DFT results

Li2HgSiSe3Te (space group P1), P1 order with 50% unlike pairs / DFT-PBEsol / crystallographic density Dx 5.009 g/cc / mean nearest-neighbour distance 2.416 Å / cell parameter a 7.043 Å / b-axis lattice constant 7.150 Å / length of lattice vector c 8.417 Å
ordered Na0.75Li0.25Se (space group Amm2, no. 38) / DFT-HSE06 / crystallographic density Dx 2.743 g/cc / mean nearest-neighbour distance 2.582 Å / cell parameter a 5.235 Å / d_avg (Se site to first-shell neighbours) 2.401 Å
indium selenide bromide (space group P63mc, no. 186) / HSE06+D3 / crystallographic density Dx 5.234 g/cc / mean nearest-neighbour distance 2.721 Å / cell parameter a 3.950 Å / length of lattice vector c 12.86 Å / average nearest-neighbor distance at the 6-coordinate In site 2.768 Å; vs experimental value: InSeBr (CdCl2 type, R-3m): density = 5.11 g/cm³ (experimental density, not X-ray)
HfPt2Se3Te3 (space group Cm, no. 8) / rev-vdW-DF2 / crystallographic density Dx 8.577 g/cc / mean nearest-neighbour distance 2.615 Å / cell parameter a 19.28 Å / b-axis lattice constant 3.860 Å / length of lattice vector c 6.183 Å / conventional unit-cell parameter β 90.03 °
CoPd2Sb8 (space group P-1) / DFT-PBEsol / crystallographic density Dx 8.209 g/cc / mean nearest-neighbour distance 2.586 Å / cell parameter a 5.514 Å / b-axis lattice constant 6.531 Å / length of lattice vector c 7.462 Å / average nearest-neighbor distance at the 7-coordinate Pd site 2.780 Å
SnMoS4 (space group P2/m, no. 10) / r2SCAN+rVV10 / crystallographic density Dx 4.544 g/cc / mean nearest-neighbour distance 2.442 Å / cell parameter a 5.625 Å / b-axis lattice constant 3.457 Å / length of lattice vector c 6.447 Å / conventional unit-cell parameter β 91.71 °
Sn3SeSTe (space group C2/c) / DFT-r2SCAN / crystallographic density Dx 5.872 g/cc / mean nearest-neighbour distance 2.975 Å / cell parameter a 7.454 Å / b-axis lattice constant 12.86 Å / length of lattice vector c 7.464 Å / conventional unit-cell parameter β 109.9 °
NbIrCuAl (space group P4/nmm, no. 129) / DFT-r2SCAN / crystallographic density Dx 10.89 g/cc / mean nearest-neighbour distance 2.605 Å
Fe2Co5 (space group R-3m) / DFT-r2SCAN / crystallographic density Dx 8.642 g/cc / mean nearest-neighbour distance 2.482 Å / cell parameter a 2.501 Å / length of lattice vector c 43.23 Å / average nearest-neighbor distance at the 12-coordinate Fe site 2.536 Å
NaErTe2 (space group R-3m, no. 166) / DFT-PBEsol / crystallographic density Dx 6.065 g/cc / mean nearest-neighbour distance 3.088 Å / cell parameter a 4.352 Å / length of lattice vector c 22.31 Å / average nearest-neighbor distance at the 6-coordinate Er site 3.049 Å
InGa6Sb7 (space group R3m, no. 160) / DFT-r2SCAN / crystallographic density Dx 5.519 g/cc / mean nearest-neighbour distance 2.665 Å / cell parameter a 4.383 Å / length of lattice vector c 75.16 Å / average nearest-neighbor distance at the 4-coordinate Sb site 2.685 Å
SnSTe (space group F-43m, no. 216) / DFT-r2SCAN / crystallographic density Dx 5.252 g/cc / mean nearest-neighbour distance 2.719 Å / cell parameter a 11.21 Å / average nearest-neighbor distance at the 3-coordinate Sn site 2.602 Å
MgSiAsP (space group Cc), P1 order with 67% unlike pairs / DFT-HSE06 / crystallographic density Dx 2.991 g/cc / mean nearest-neighbour distance 2.347 Å
La5SeP4 (space group R-3m, no. 166) / DFT-r2SCAN / crystallographic density Dx 5.310 g/cc / mean nearest-neighbour distance 2.997 Å / cell parameter a 4.293 Å / length of lattice vector c 52.74 Å / average nearest-neighbor distance at the 6-coordinate La site 3.040 Å
ordered Al2Sn0.5Si0.5S (space group I-4, no. 82) / DFT-HSE06 / crystallographic density Dx 2.865 g/cc / mean nearest-neighbour distance 2.444 Å / cell parameter a 5.669 Å / length of lattice vector c 11.50 Å / average nearest-neighbor distance at the 4-coordinate S site 2.431 Å
GePb3 (space group Pmmn) / DFT-r2SCAN / crystallographic density Dx 7.834 g/cc / mean nearest-neighbour distance 2.752 Å / cell parameter a 4.650 Å / b-axis lattice constant 9.422 Å / length of lattice vector c 6.716 Å / average nearest-neighbor distance at the 4-coordinate Pb site 2.922 Å
K3RhClF5 (space group Cm, no. 8) / DFT-HSE06 / crystallographic density Dx 2.587 g/cc / mean nearest-neighbour distance 2.205 Å / cell parameter a 11.01 Å / b-axis lattice constant 6.223 Å / length of lattice vector c 6.703 Å / conventional unit-cell parameter β 101.4 °
lutetium polonide (space group Fm-3m, no. 225) / DFT-r2SCAN (remark: doubtful) / crystallographic density Dx 10.65 g/cc / mean nearest-neighbour distance 3.104 Å / cell parameter a 6.209 Å / average nearest-neighbor distance at the 6-coordinate Lu site 3.104 Å; vs experimental value: a = 6.159 Å (NaCl type, 298 K)
TmZnSn (space group P63/mmc, no. 194) / DFT-PBEsol / crystallographic density Dx 8.940 g/cc / mean nearest-neighbour distance 2.845 Å / cell parameter a 4.617 Å / length of lattice vector c 7.106 Å / average nearest-neighbor distance at the 3-coordinate Sn site 2.665 Å
In4Al2P5As (space group P3m1, no. 156) / DFT-r2SCAN / crystallographic density Dx 4.232 g/cc / mean nearest-neighbour distance 2.475 Å / cell parameter a 4.090 Å / length of lattice vector c 20.12 Å / average nearest-neighbor distance at the 4-coordinate Al site 2.444 Å
Ca2PH (space group P4/nmm, no. 129) / DFT-HSE06 / crystallographic density Dx 2.450 g/cc / mean nearest-neighbour distance 2.399 Å / cell parameter a 4.346 Å / length of lattice vector c 8.046 Å / average nearest-neighbor distance at the 14-coordinate P site 3.179 Å
HfFePd6 (space group P4/mmm, no. 123) / DFT-r2SCAN (remark: not the ground state) / crystallographic density Dx 11.98 g/cc / mean nearest-neighbour distance 2.746 Å / cell parameter a 3.936 Å / length of lattice vector c 15.62 Å / average nearest-neighbor distance at the 12-coordinate Fe site 2.754 Å
Ag4CuAuNb2Te8 (space group I-4m2) / DFT-r2SCAN / crystallographic density Dx 6.262 g/cc / mean nearest-neighbour distance 2.677 Å / cell parameter a 9.057 Å / length of lattice vector c 12.27 Å / average nearest-neighbor distance at the 4-coordinate Nb site 2.695 Å
TiNiGe (space group P-6m2, no. 187) / DFT-r2SCAN / crystallographic density Dx 7.260 g/cc / mean nearest-neighbour distance 2.469 Å / cell parameter a 4.036 Å / length of lattice vector c 2.906 Å / average nearest-neighbor distance at the 3-coordinate Ni site 2.330 Å; vs experimental value: TiNiGe (NiTiSi type, Pnma): density = 7.11 g/cm³ (293 K, X-ray density, X-ray diffraction)
Mg3Zn3S2Se4 (space group Cm) / DFT-HSE06 / crystallographic density Dx 3.822 g/cc / mean nearest-neighbour distance 2.430 Å / cell parameter a 14.96 Å / b-axis lattice constant 4.056 Å / length of lattice vector c 9.625 Å / conventional unit-cell parameter β 105.1 °
lithium phosphate (space group I-42m, no. 121) / DFT-r2SCAN / crystallographic density Dx 2.533 g/cc / mean nearest-neighbour distance 1.697 Å / cell parameter a 4.314 Å / length of lattice vector c 8.158 Å / average nearest-neighbor distance at the 4-coordinate Li site 1.951 Å; vs experimental value: Li3PO4 (lithiophosphate, Pmn21): density = 2.478 g/cm³
TiAs4 (space group Cmmm, no. 65) / r2SCAN+D3(BJ) / crystallographic density Dx 5.939 g/cc / mean nearest-neighbour distance 2.508 Å / cell parameter a 5.403 Å / b-axis lattice constant 10.84 Å / length of lattice vector c 3.319 Å / average nearest-neighbor distance at the 2-coordinate As site 2.486 Å
ZnWSe4 (space group P21212, no. 18) / DFT-PBEsol / crystallographic density Dx 7.109 g/cc / mean nearest-neighbour distance 2.432 Å
TiMnPt2 (space group P4/mmm, no. 123) / DFT-PBEsol / crystallographic density Dx 14.41 g/cc / mean nearest-neighbour distance 2.709 Å / cell parameter a 3.869 Å / length of lattice vector c 3.793 Å / average nearest-neighbor distance at the 12-coordinate Ti site 2.718 Å
LaCdGa (space group P63/mmc, no. 194) / DFT-r2SCAN / crystallographic density Dx 6.921 g/cc / mean nearest-neighbour distance 2.943 Å / cell parameter a 4.719 Å / length of lattice vector c 7.987 Å / average nearest-neighbor distance at the 3-coordinate Cd site 2.725 Å
TlYbSe2 (space group P63/mmc) / DFT-PBEsol / crystallographic density Dx 8.262 g/cc / mean nearest-neighbour distance 2.914 Å / cell parameter a 4.026 Å / length of lattice vector c 15.33 Å / average nearest-neighbor distance at the 6-coordinate Tl site 3.247 Å
Ti3PbO (space group Pm-3m, no. 221) / DFT-PBEsol / crystallographic density Dx 8.269 g/cc / mean nearest-neighbour distance 2.270 Å / cell parameter a 4.192 Å / average nearest-neighbor distance at the 12-coordinate Pb site 2.964 Å